DFT results

PET-MAD-S 1.6 (machine-learned potential) gives TaNb4W (space group C2/m) a Voigt–Reuss–Hill shear modulus of 29.46 GPa, a VRH-averaged elastic modulus E of 81.88 GPa, a max. Γ phonon freq. (computed cell) of 199.1 1/cm, a mixing enthalpy with respect to C2/m Ta5W and C2/m Nb5W of 3.053 meV/atom, a polycrystalline Poisson's ratio ν (Hill average) of 0.390 and a v_L (polycrystal) of 3.778 km/s.